Computed values

Task: estimate the r²SCAN+U result for triclinic O10Sc2V7 in P1, triclinic.
Answer: density ρ 5.01 g/cm3 and energy relative to competing phases 23 meV atom⁻¹

Q: What does r²SCAN+U+rVV10 give for orthorhombic Cl6CrW in Pmma, orthorhombic?
A: The density ρ is 3.83 g/cm3 and the energy relative to competing phases is 47 meV atom⁻¹.

Task: estimate the r²SCAN+rVV10 result for monoclinic Cl4CoLi in P2/c, monoclinic.
Answer: density ρ 3.09 g/cm3, energy relative to competing phases 84 meV atom⁻¹ and atomisation energy per atom 3.23 eV per atom

Task: estimate the r²SCAN result for triclinic F6OsPb in P-1, triclinic.
Answer: density ρ 6.73 g/cm3, energy relative to competing phases -15 meV atom⁻¹ and atomisation energy per atom 4.16 eV per atom

Q: What does GGA-PBE give for orthorhombic F7HfKZn in Cmcm, orthorhombic?
A: The density ρ is 4.70 g/cm3, the energy relative to competing phases is 7 meV atom⁻¹ and the atomisation energy per atom is 4.82 eV per atom.

Task: estimate the r²SCAN+D4 result for Li2Cd(CO3)2 in R-3.
Answer: density ρ 3.66 g/cm3 and energy relative to competing phases 30 meV atom⁻¹

Task: estimate the GGA-PBE result for monoclinic I2O6Ra in C2/c, monoclinic.
Answer: density ρ 5.08 g/cm3 and atomisation energy per atom 3.54 eV per atom

Task: estimate the r²SCAN result for rhombohedral AsCa2Cl in R-3m, rhombohedral.
Answer: density ρ 2.97 g/cm3 and atomisation energy per atom 4.01 eV per atom

Task: estimate the rev-vdW-DF2 result for rhombohedral I5Rb7 in R3m, rhombohedral.
Answer: density ρ 2.61 g/cm3 and energy relative to competing phases 113 meV atom⁻¹

Task: estimate the r²SCAN+rVV10 result for trigonal I6RaSr2 in P31m, trigonal.
Answer: density ρ 5.05 g/cm3, energy relative to competing phases 29 meV atom⁻¹ and atomisation energy per atom 3.54 eV per atom

Q: What does r²SCAN give for hexagonal B3Co2Ta in P6/mmm, hexagonal?
A: The density ρ is 10.20 g/cm3, the energy relative to competing phases is 390 meV atom⁻¹, the atomisation energy per atom is 6.12 eV per atom and the density of states at the Fermi level is 0.50 per eV per atom.

Q: What does r²SCAN give for CsYCdSe3 in Cmcm?
A: The density ρ is 4.93 g/cm3 and the energy relative to competing phases is -8 meV atom⁻¹.
When it is measured, the density is 5.114 g/cm³ (orthorhombic, 153 K, calculated from X-ray cell).

Q: What does r²SCAN+rVV10 give for orthorhombic BrCl5Hf2 in Amm2, orthorhombic (spin-restricted)?
A: The density ρ is 4.79 g/cm3 and the atomisation energy per atom is 4.61 eV per atom.

Task: estimate the r²SCAN+rVV10 result for rhombohedral hafnium nitride iodide in R-3m, rhombohedral.
Answer: density ρ 8.58 g/cm3, energy relative to competing phases 40 meV atom⁻¹ and atomisation energy per atom 5.95 eV per atom

Q: What does r²SCAN+rVV10 give for monoclinic Hg2SbTe4Tl in C2, monoclinic?
A: The density ρ is 7.55 g/cm3, the energy relative to competing phases is 27 meV atom⁻¹ and the atomisation energy per atom is 2.26 eV per atom.

Task: estimate the r²SCAN+rVV10 result for rhombohedral AuO2Rh in R-3m, rhombohedral.
Answer: density ρ 10.97 g/cm3, energy relative to competing phases 68 meV atom⁻¹ and atomisation energy per atom 4.52 eV per atom

Q: What does r²SCAN+U give for Sr3Ni2O6 in I4/mmm?
A: The density ρ is 5.43 g/cm3 and the density of states at the Fermi level is 0.28 per eV per atom.

Task: estimate the GGA-PBE result for cubic CsFeO2.
Answer: density ρ 4.72 g/cm3, energy relative to competing phases 20 meV atom⁻¹ and atomisation energy per atom 4.45 eV per atom

Task: estimate the r²SCAN result for orthorhombic RhSb in Pnma, orthorhombic.
Answer: density ρ 10.01 g/cm3, energy relative to competing phases -69 meV atom⁻¹, atomisation energy per atom 4.52 eV per atom and density of states at the Fermi level 0.37 per eV per atom
Experimentally, RhSb (Pnma) has a density of 10.27 g/cm³ (X-ray density).

Q: What does r²SCAN+U give for Mn3O5 in C2/c?
A: The density ρ is 4.96 g/cm3 and the density of states at the Fermi level is 0.229 per eV per atom.

Task: estimate the r²SCAN+rVV10 result for monoclinic K2Mo3Te6W3 in Pm, monoclinic.
Answer: density ρ 7.54 g/cm3, energy relative to competing phases 0 meV atom⁻¹ and atomisation energy per atom 4.77 eV per atom

Q: What does r²SCAN+D4 give for triclinic P6SbSe3 in P1, triclinic?
A: The density ρ is 3.38 g/cm3 and the energy relative to competing phases is 55 meV atom⁻¹.

Q: What does r²SCAN give for triclinic Au3Li2Na3O4 in P1, triclinic?
A: The density ρ is 6.43 g/cm3 and the atomisation energy per atom is 3.47 eV per atom.

Q: What does r²SCAN give for orthorhombic AsCuF7 in Imma, orthorhombic?
A: The density ρ is 3.58 g/cm3 and the atomisation energy per atom is 3.56 eV per atom.